Compound & Space group & Case & Theory & Remark & Result \\
\hline
wurtzite CoO(0001) with 5.7 bridging OH per nm² (a model of native cobalt oxide) & - & reaction O-H* + HfCl4 → O-HfCl3* + HCl at a full inhibitor layer of acetic acid (bound by AcOH + OH* → C2H3O2* + H2O; 5.7 per nm²), less one molecule per cell,, 1.40 nm² cell, gas at 10 Pa & transition-state theory on r2SCAN+rVV10 & not checked against measurements; from a constrained structure, not a true saddle; the products lie above the transition state; with estimated vibrations & activation energy for reaction out of the adsorbed state from the Arrhenius equation at 250 °C 0.81 eV; log10 of the first-order pre-exponential factor for reaction of the adsorbed species in s⁻¹ at 250 °C 13.1; log10 of the rate constant from the adsorbed state in s⁻¹ at 250 °C 5.4; log10 of the reaction probability at 250 °C 0.0 \\
gaseous HfCl(NMe2) & - & name: chloro(dimethylamido)hafnium & ωB97X-D3(BJ) & - & Hf–Cl distance 2.337 angstrom; Hf–N distance 1.987 angstrom; Cl-Hf-N bond angle 134 ° \\
cubic PtAl2 (platinum dialuminide) & Fm-3m & native Pt interstitial, in an open site, not as a dumbbell, lowest such form found & PBEsol + dilute-defect thermodynamics with r2SCAN vibrations & not checked against measurements & log10 of the equilibrium defect concentration per lattice site at 400 °C in the stoichiometric crystal -3.6; log10 of the equilibrium defect concentration per lattice site at 400 °C with 0.2 at.% excess Al -5.8; log10 of the equilibrium defect concentration per lattice site at 400 °C with 0.2 at.% excess Pt -2.5 \\
gaseous GaH3(OMe2)⁺ & - & doublet, cation of: (dimethyl ether)trihydridogallium & ωB97X-D3(BJ) & - & minimum Ga–H distance between central atom and ligand 1.529 angstrom; longest Ga–H distance from the central atom to a ligand 1.657 angstrom; Ga–O distance 1.940 angstrom; smallest angle subtended at gallium by two bonded hydrogen atoms 63 °; largest hydrogen–gallium–hydrogen bond angle 136 °; smallest H–Ga–O bond angle 102 ° \\
aqueous cleavage of the Si-Cl bond of Si(SiH3)3-Cl (a cluster model of silicon after a halogen's etch) by water (helped by F⁻) & - & 3 further explicit waters, etchant at 1 mol/L, direct path with no adduct & LC-ωPBE-D3(BJ)/SMD//B3LYP-D4 & this method missed its lab check; no saddle was found, so a constrained structure stands in for it & free-energy barrier from the separated reactants for Si–O bond formation and Si–Cl bond cleavage with hydrogen transfer at 25 °C 40.7 kJ/mol \\
amorphous SiO2 film surface with an areal OH density of 4.1/nm² & - & HfI4 adsorbed on a full inhibitor layer of butylphosphonic acid (bound by BuPO3H2 + OH* → PC4H10O3* + H2O; 3.4 per nm²), less one molecule per cell,, 1.45 nm² cell, gas at 10 Pa & transition-state theory on ωB97M-V//r2SCAN+rVV10 & not checked against measurements; one patch of a glass that a learned potential made; the slab has a lower form; with estimated vibrations & log10 of the equilibrium site occupancy (fraction of sites) by the intact molecule at 250 °C, neglecting reactions 0.0 \\
clean monoclinic ZrO2(-111) surface & - & C atom (bonded to H and 2 O, and to O of the surface) of intact adsorbed HCOOH, coverage 0.75 per nm² & r2SCAN ΔSCF on r2SCAN+rVV10 geometries & not checked against measurements; at best metastable, as a reacted form is lower & C 1s core-level binding energy shift ΔEB referenced to C coordinated by H and 2 O in the free HCOOH molecule -1.27 eV; initial-state part of the C 1s shift (relative to C bonded to H and 2 O in gaseous HCOOH) 1.01 eV; final-state (screening) part of the C 1s shift (relative to C bonded to H and 2 O in gaseous HCOOH) -2.28 eV \\
amorphous indium gallium zinc oxide with an atomic ratio of In:Ga:Zn = 4:2:3 & - & O atom (bonded to 2 In and 1 Zn; 3.50 Å from the defect) at interstitial H (charge -1; as H on metal; nearest metals In at 1.7 Å, In at 2.4 Å, In at 3.1 Å, Zn at 3.3 Å and Zn at 3.6 Å) & r²SCAN & not checked against measurements; a learned potential made the glass; usually not the lowest form at this charge; without the cell's charged background, about 0.2 eV higher per unit of positive charge; with the core hole its sign may differ & initial-state contribution to the O 1s binding energy shift from the average over O atoms in the defect-free film -0.11 eV; defect-induced initial-state shift in the O 1s binding energy of the same atom -0.06 eV \\
surface reaction CCHCHCHCO* + O* ⟶ CCHCCHCO* + OH* on the Co(0001) slab & - & - & harmonic transition-state theory on rev-vdW-DF2 & this method missed its lab check on barriers & log₁₀(k1/s⁻¹), forward step, per site with θ = 1 for each adsorbed reactant, T = 200 °C 0.0; log₁₀(k1/s⁻¹), forward step, per site with θ = 1 for each adsorbed reactant, T = 300 °C 2.3; log₁₀(k1/s⁻¹), forward step, per site with θ = 1 for each adsorbed reactant, T = 400 °C 4.0; 300 °C reverse rate constant per site at unit coverages, log10(k/s⁻¹) 4.8 \\
amorphous Al2O3 with 7.2 OH per nm² & - & reaction OH* + AcOH → OAc* + H2O (AcOH = acetic acid), 1.11 nm² cell, gas at 10 Pa & transition-state theory on ωB97M-V//r2SCAN+rVV10 & r2SCAN+rVV10 missed its lab check on sticking probabilities; one patch of a glass that a learned potential made; the slab has a lower form; with estimated vibrations & common logarithm of the rate coefficient for the reverse process (per second) at 250 °C 12.3; log10 of the reaction probability at 250 °C 0.0 \\
the gas-phase reaction ZnH(iBu) → ZnH2 + Me2C=CH2 & - & - & transition-state theory on ωB97M-V//PBE0-D3(BJ) & not checked against measurements & log10 of the high-pressure-limit rate constant in s⁻¹ at 200 °C -5.9; log10 of the high-pressure-limit rate constant in s⁻¹ at 300 °C -2.6; log10 of the high-pressure-limit rate constant in s⁻¹ at 400 °C -0.2 \\
rhombohedral molybdenum disulfide & - & N at an interstitial site & DD-RSH-CAM & - & shortest N–S separation, defect charge 0 1.63 angstrom; shortest N–S separation, defect charge -1 1.65 angstrom \\
gas-phase reaction GeCl3(acac) → GeCl3 + acac & - & acac: acetylacetonato & r2SCAN-D4//PBE0-D3(BJ) & not checked against measurements & BDE_298 276.3 kJ/mol \\
gaseous Ni(CO)4 & - & 10 Pa in 100 Pa of N2 & unimolecular rate theory on PBE0-D3(BJ) & the same calculation in ωB97M-V missed its lab check on main-group rates & lg(k_upper / s⁻¹) at 100 °C, one-step unimolecular decomposition, sum over channels 1.1; lg(k_upper / s⁻¹) at 200 °C, one-step unimolecular decomposition, sum over channels 3.4; lg(k_upper / s⁻¹) at 300 °C, one-step unimolecular decomposition, sum over channels 4.7; lg(k_upper / s⁻¹) at 400 °C, one-step unimolecular decomposition, sum over channels 5.5; minimum possible temperature for the overall single-step unimolecular decomposition rate to reach 0.01 s⁻¹ 25 °C \\
bare Cu(111) vs. methylated a-SiO2 as a SiOCH model (2.8 nm⁻² Si-CH3, 1.4 nm⁻² OH) & - & initial uptake of tetrakis(ethylmethylamido)hafnium with no inhibitor, precursor at 10 Pa & transition-state theory on optB88-vdW//r2SCAN+rVV10 (no better than guessing on published processes) & r2SCAN+rVV10 missed its lab check on sticking probabilities; first steps on ideal surfaces, not a film's selectivity; one patch of a glass that a learned potential made; the slab may have a lower form; this approach missed its lab check on selectivity; uptake on Cu(111) may be too high; uptake on SiOCH may be too high & log10 of the relative uptake rate on Cu(111) versus SiOCH at 150 °C 0.0; log10 of the relative uptake rate on Cu(111) versus SiOCH at 250 °C 0.0; log10 of the relative uptake rate on Cu(111) versus SiOCH at 350 °C -0.3 \\
gas-phase dissociative electron attachment e⁻ + BF3(NHMe2) → BF2(NHMe2) + F⁻ & - & - & CCSD(T)//ωB97X-D3(BJ) & not checked against measurements & thermochemical threshold at 0 K 4.07 eV \\
gas-phase dissociative ionization e⁻ + GeH2MeCl → GeHMeCl + H⁺ + 2 e⁻ & - & - & r2SCAN-D4//ωB97X-D3(BJ) & not checked against measurements & thermochemical threshold at 0 K 16.99 eV \\
the reaction SiOH* → OH* + Si* on Ru(0001) & - & - & r2SCAN+rVV10//rev-vdW-DF2 & the same calculation in rev-vdW-DF2 missed its lab check & ETS − EIS, with the adsorbed reactant as initial state 1.49 eV \\
gaseous Ru(EtCp)Et(CO) & - & name: carbonyl(ethyl)(ethylcyclopentadienyl)ruthenium & ωB97X-D3(BJ) & - & minimum Ru–C distance between central atom and ligand 1.855 angstrom; longest Ru–C distance from the central atom to a ligand 2.231 angstrom; θ_C-Ru-C 92 °; smallest C-Ru-EtCp angle 128 degrees; largest C-Ru-EtCp angle 129 degrees \\
Pb-doped m-ZrO2 (P21/c), 9.38 cat% Pb, with 4.69% compensating O vacancies & - & stress-free, one quasi-random Zr29Pb3O61 cell & r2SCAN+rVV10 & not checked against measurements & pseudocubic lattice parameter, shortest axis 5.080 angstrom; intermediate-length cell edge in the pseudocubic setting 5.283 angstrom; long-axis lattice parameter of the pseudocubic cell 5.292 angstrom \\
substitutional N at the O site in amorphous HfO2 between two Pt(111) electrodes & - & 0.9 Å from the electrode's outer plane at interface 1, at a site bonded to 2 Hf + 1 Pt, 9.9×10¹³ per cm² & r²SCAN & one site in one model; the defect moves or rebonds away from this site & number of electrons the electrode gains from the defect, from Bader analysis -0.08; nearest-neighbour distance of the N atom (N–Pt) 1.96 angstrom; Bader charge on N -0.93 e \\
hexagonal Ru2B3 & P63/mmc & - & r2SCAN + spin-orbit coupling + Boltzmann transport & the same calculation in r2SCAN missed its lab check & electron mean free path λ along a at 295 K, from the ρλ product and the phonon-limited resistivity 30.7 nm; c-axis electron mean free path at 295 K, ρλ/ρph 23.1 nm; current-weighted average electronic mean free path in the a direction at 295 K 33.9 nm; c-axis electron mean free path at 295 K (current-weighted average) 25.4 nm \\
amorphous SiO2 between TiN(001) electrodes with 1.7 more O per nm² & - & N atom (bonded to 6 Ti at 2.09 to 2.13 Å; 4.2 Å into the electrode from the electrode's outer plane) in a stack & PBEsol ΔSCF on r2SCAN geometries & atoms' shifts narrowly missed their lab check; one small model of the interface & N 1s binding energy relative to the Fermi level, calibrated to one measured line 397.43 eV; relative N 1s binding energy (mean line inside the electrode set to zero) 0.00 eV; initial-state N 1s binding-energy shift with respect to the average line position in the electrode interior 0.00 eV; final-state component of the N 1s CLS (vs. mean line in the electrode interior) 0.00 eV \\
4H-SiC & P63mc & interstitial Co & r2SCAN with HSE06 band edges & a lower state may be missing; less sure for a partly filled d or f shell; a charge may not be stable; an unsure finite-size correction; the host's gap may be too narrow & triple donor level (+3/+2) above Ev 0.01 eV; triple donor level (+3/+2) below Ec 3.13 eV \\